one K atom on a free-standing trigonal-prismatic (1H) WS2 monolayer missing one S atom from its upper face, where it lands from below
functional: r2SCAN+rVV10
remark: this method missed its lab check
signed height from the midplane of the layer, positive above: -4.03 angstrom

Sn single atom on free-standing 1L h-BN with a 5-7-7-5 Stone-Wales defect, where it lands from below
functional: r2SCAN+rVV10
remark: this method missed its lab check; the atom heals the defect
signed height from the midplane of the layer, positive above: -2.72 angstrom

single W atom on freestanding 1T-HfSe2 monolayer with one Se vacancy in the top Se layer, at the transition state for passing through
functional: r2SCAN+rVV10
signed height from the midplane of the layer, positive above: -0.88 angstrom
QB(W): 0.24 e
d_min(W–Se): 2.35 angstrom
d_min(W–Hf): 2.70 angstrom
energy cost of deforming the sheet: 3.83 eV

one Sn atom on free-standing monolayer 1H-WS2 with O in place of one S of the upper face, where it lands from below
functional: r2SCAN+rVV10
remark: this method missed its lab check
signed height from the midplane of the layer, positive above: -4.20 angstrom

Ta adatom on a free-standing GaS monolayer containing a single top-layer S vacancy, at its deepest site
functional: r2SCAN+rVV10
signed height from the midplane of the layer, positive above: 0.11 angstrom
QB(Ta): 0.80 e
site-projected moment of Ta (Hirshfeld scheme): 0.57 μB
spin moment of the whole cell (N↑ − N↓): 1 μB
d_min(Ta–Ga): 2.50 angstrom
d_min(Ta–S): 2.68 angstrom

lone tantalum adatom on suspended monolayer 1H-WSe2 with one W and three of its coordinating Se atoms missing, cut from the upper surface, where it lands from below
functional: r2SCAN+rVV10
remark: this method missed its lab check
signed height from the midplane of the layer, positive above: -0.19 angstrom

one Cr atom on free-standing monolayer 1T-ZrS2 with one S vacancy in the upper face, where it lands from above
functional: r2SCAN+rVV10
remark: this method missed its lab check
signed height from the midplane of the layer, positive above: 2.28 angstrom

one Pd atom on free-standing monolayer 1H-WSe2 with two neighbouring Se vacancies in the upper face, where it lands from above
functional: r2SCAN+rVV10
remark: this method missed its lab check
signed height from the midplane of the layer, positive above: 1.84 angstrom